First-principles data

| compound | case | method | remark | SAM packing density with the lowest energy per adsorbate (3.43 vs 3.92 vs 4.58) [molecules/nm²] |
|---|---|---|---|---|
| clean Au(111) | ordered monolayer of the phosphonic acid C18H39O3P (R-PO(OH)2 → RPO3H* + ½ H2, R = octadecyl) | optB88-vdW on rev-vdW-DF2 geometries | this kind of calculation missed its lab check; without the herringbone reconstruction | 4.58 |